First-principles data

With SCAN+rVV10, we obtain for argutite (GeO2) a total energy with respect to the Pa-3 structure of -218.6 meV atom⁻¹.